Calculated properties

Within B2GP-PLYP-D3(BJ)//ωB97X-D3(BJ), the gas-phase ion-pair formation e⁻ + SiH3CH2SiH2Me → CH3SiH2CH2SiH2⁺ (rearranged) + H⁻ + e⁻ (parent molecule: 1,3-disilabutane) (remark: not checked against measurements) is found to have a thermochemical threshold energy at 0 K of 9.57 eV.
Interstitial Ni (Niᵢ) in trinickel silicide in Pm3̄m, no. 221 (Ni-Ni dumbbell on Ni's site, oriented about ⟨100⟩) was studied in r²SCAN + dilute-defect thermodynamics (remark: not checked against measurements; uses lower magnetic states in which it wasn't relaxed), where its effective (Arrhenius) formation energy at 300 °C (stoichiometric crystal) equals 3.60 eV, its effective (Arrhenius) formation energy at 300 °C (0.2 at.% excess Ni) equals 3.35 eV and its effective (Arrhenius) formation energy at 300 °C (0.2 at.% excess Si) equals 3.85 eV.
Within r²SCAN ΔSCF, an O atom (neighbours Zn at 1.91 Å (which has 4 O), In at 2.06 Å (5 O), In at 2.20 Å (6 O), Zn at 2.26 Å (5 O)) in In-Ga-Zn oxide (amorphous, 5:1:6 metal atomic ratio) (defect-free, quenched sample 2) (remark: not checked against measurements; a learned potential made the glass) is found to have a core-level O 1s binding-energy shift (relative to its element's mean in the defect-free film) of -0.27 eV.
Within ωB97X-D3(BJ), gaseous AlMeF2⁺ (doublet, cation of: difluoro(methyl)aluminium) is found to have a Al-C distance of 2.217 Å, a Al-F distance (center to ligand) of 1.608 Å, a C-Al-F angle of 106 degrees and a F-Al-F angle of 147 degrees.
Within rev-vdW-DF2, an ordered monolayer of the phosphonic acid C6H7O3P (R-PO(OH)2 → RPO3* + H2, R = phenyl) on bare Mo(110) surface (3.58 molecules per nm², 1 per cell) is found to have a mean number of bonds to the surface of 5 per molecule and a mean bond length from the molecule's O to the surface's Mo of 2.25 Å.
The reaction Hf* + 4 Cl* + 4 CH3OH(g) → Hf vacancy + Hf(OCH3)4(g) + 4 HCl(g) at a top Hf atom (originally bonded to 4 O and 3 Cl) on Cl-terminated (1̄11) surface of monoclinic HfO₂ with 9.2 Cl atoms per nm² (1.31 nm² cell) was studied in HSE06-D3(BJ)//r²SCAN+rVV10 (remark: r2SCAN+rVV10 missed its lab check on which materials etch; includes the strain of a crowded layer; may include a rearrangement of the surface), where its overall reaction energy per atom removed equals 3.08 eV.
Within HSE06, a Sb-for-N substitution (Sb_N) in gallium(III) nitride (in its lowest form at each charge) (remark: not checked against measurements) is found to have a lowest principal value of the elastic dipole (positive if it expands the crystal) (charge +1, Fermi level at the valence band top) of 25.2 eV, a middle principal value of the elastic dipole (positive if it expands the crystal) (charge +1, Fermi level at the valence band top) of 31.0 eV and a highest principal value of the elastic dipole (positive if it expands the crystal) (charge +1, Fermi level at the valence band top) of 31.5 eV.
the gas-phase dissociation Al(iPr)Cl → Al(iPr) + Cl was studied in PBE0-D3(BJ)//ωB97X-D3(BJ) (remark: not checked against measurements), where its bond dissociation energy at 0 K equals 3.81 eV.
substitutional Re on the Ta site in amorphous TaN (mean over sites) was studied in RPBE on r²SCAN geometries (remark: not checked against measurements; a learned potential made the glass), where its substitution energy (against bulk Re and bulk Ta) equals 2.31 eV.
Within r²SCAN-D4//ωB97X-D3(BJ), the gas-phase ion-pair dissociation e⁻ + OCH₂CF₃ → CF₃CHO⁺ + H⁻ + e⁻ (parent molecule: 2,2,2-trifluoroethoxyl radical) (remark: not checked against measurements) is found to have a thermochemical threshold energy at 0 K of 11.22 eV.
Within r²SCAN+rVV10, adsorbed HfI₄ on unpassivated Ge(100) with a p(2×2) buckled-dimer reconstruction (coverage 0.78 per nm², intact) is found to have a net Bader charge on the adsorbate of 0.07 e and a vacuum level shift on adsorption of -0.12 eV.
SiCl3N(C(CH3)(NCH(CH3)2))(CH(CH3)2) adsorbed on Ni/Si-terminated NiSi(111) was studied in rev-vdW-DF2 (remark: this method missed its lab check on binding energies; a lower, chelated state may have been missed), where its harmonic free energy of adsorption at 10 Pa (200 °C) equals 0.52 eV, its harmonic free energy of adsorption at 10 Pa (300 °C) equals 0.85 eV and its harmonic free energy of adsorption at 10 Pa (400 °C) equals 1.17 eV.
A freestanding NW (wire axis ∥ [100], D = 1.24 nm) of tantalum arsenide in I4₁md, no. 109 (24 atoms per repeat, as Ta12As12) was studied in PBEsol on rescaled r²SCAN geometries (remark: this method missed its lab check on elements' work functions; partly reconstructed from the ideal cut), where its work function equals 4.32 eV.
Within HSE06, polar orthorhombic (Pca21) Hf0.5Zr0.5O2 with Sn on 12.5% of the cation sites (stress-free, one quasi-random Hf14Zr14Sn4O64 cell) (remark: not checked against measurements) is found to have a Hill bulk modulus of 152 GPa and a Hill shear modulus of 98 GPa.
one H atom captured in an O vacancy in a-InGaZnO_x (In:Ga:Zn = 10:1:1) (mean over sites) was studied in DD-PBE0 + transition-state theory with r²SCAN prefactors (remark: a learned potential made the glass; not checked against measurements; in r2SCAN it would probably ionise first at some sites), where its log10 of the lowest-barrier hop's rate per second (charge +1, H moves among the metals, at 100 °C) equals -8.6, its log10 of the lowest-barrier hop's rate per second (charge +1, H moves among the metals, at 250 °C) equals -2.3 and its log10 of the lowest-barrier hop's rate per second (charge +1, H moves among the metals, at 400 °C) equals 1.2.
Within scalar-relativistic LDA, the isolated neutral Ru–Cd diatomic system (lowest electronic state found, relative to the separate atoms) (remark: not checked against measurements) is found to have an interaction energy (0.35 Å apart) of 8332.8 eV, an interaction energy (0.4 Å apart) of 5707.4 eV, an interaction energy (0.45 Å apart) of 4078.5 eV, an interaction energy (0.5 Å apart) of 3016.9 eV, an interaction energy (0.6 Å apart) of 1722.5 eV and an interaction energy (0.7 Å apart) of 991.7 eV.
A H interstitial (Hᵢ) in zirconium disilicide in Cmcm, no. 63 (another low site, H next to 1 Si and 2 Zr, 1.47 Å from the nearest ideal Si site) was studied in RPBE on rescaled r²SCAN geometries (remark: not checked against measurements), where its relative energy (above r2SCAN's most stable site, which has H next to 2 Si and 2 Zr; without zero-point energy) equals 0.03 eV.
TiN in Fm-3m (under a constant hydrostatic pressure of 4 GPa, in tension along [100], other stresses relaxed, stress and strain counted from the hydrostatic state) was studied in RPBE (remark: past the first instability in r2SCAN), where its true tensile stress (at 10% tensile strain) equals 29.7 GPa, its true tensile stress (at 12.5% tensile strain) equals 31.3 GPa, its true tensile stress (at 15% tensile strain) equals 31.4 GPa and its true tensile stress (at 17.5% tensile strain) equals 30.7 GPa.
The etch step (*NH)2(*O)SiF + H2O(g) → (*NH)2SiF(OH) + *OH (H2O breaking the Si-O back bond; NH in place of two of the site's O neighbours) on α-cristobalite SiO2(101) with 4.9 single silanols per nm² (1.63 nm² cell) was studied in RPBE//r²SCAN+rVV10 (remark: r2SCAN+rVV10 missed its lab check on barriers), where its activation barrier (from the adsorbed state) equals 2.07 eV, its transition-state energy (relative to the separated reactants) equals 1.72 eV and its reverse barrier equals 1.15 eV.
Within r²SCAN on r²SCAN+rVV10 geometries, a Ga atom (bonded to 3 Br) of gaseous gallium tribromide (GaBr3) (isolated molecule) is found to have a Bader charge of Ga (ground state) of 1.33 e and a Bader charge of Ga (with the core hole, counting its charge) of 1.50 e.
As on B's site in h-BN in P63/mmc was studied in DD-RSH-CAM, where its distance from the As atom to its nearest neighbour, N (charge -2) equals 1.85 Å and its displacement of the As atom from the lattice site (charge -2) equals 1.06 Å.
Within r²SCAN+rVV10, Si₂H₆ adsorbed on an amorphous Si₃N₄ surface carrying 4.3 NH₂ and 4.3 NH groups per nm² (coverage 0.86 per nm², intact) (remark: one small patch, and a learned potential made the glass; the surface is metastable, as it has a lower form) is found to have a deformation energy of the surface of 0.02 eV, a deformation energy of the adsorbate of 0.04 eV, an interaction energy of the deformed adsorbate and surface of -0.55 eV and a nonlocal dispersion term of the adsorption energy of -0.30 eV.
Within r²SCAN+rVV10, 1,2,4-triazole adsorbed on clean Ru(0001) surface (1.01 nm² cell) is found to have a change in the cell's dipole moment on adsorption (positive if its positive end points outward) of 0.46 e Å, a change in work function on adsorption of -0.85 eV, a zero-point correction to the adsorption energy of -0.04 eV and a harmonic entropy of adsorption (250 °C, 1 bar) of -191 J/(mol K).
fluorine interstitial defect in a-Ga-Zn-O, Ga/Zn = 1/5 (charge -1, as a fluoride ion, with F bonded to Zn at 1.98 Å, Zn at 2.14 Å, Zn at 2.49 Å) was studied in r2SCAN (remark: a learned potential made the glass), where its highest harmonic wavenumber of the defect's atoms, with the host held equals 362 cm-1 and its Bader charge of that F equals -0.81 e.